Compound  Space group  System  Functional  net magnetic moment μ [μ_B/atom]
Pb₂FeNbO₆  Fm3̄m  -  PBEsol  0.49
BaV₂CoO₈(101̄0) slab  P3̄  13.4 Å thick layer  PBEsol  0.08